DFT results

With HSE06, we obtain for Cd6SSeTe4 (space group P3m1) a calculated band gap of 1.08 eV.
Calculations on AgWHf₂ (space group P4/mmm) with WC yield a calculated band gap of 0.00 eV.
With HSE06, we obtain for ZnCdMg₂O₄ (space group Cm) (+1% (001) biaxial strain) a calculated band gap of 2.94 eV.
With HISS+SOC, we obtain for Y₂SiMoO₈ (space group I-4) a calculated band gap of 4.40 eV.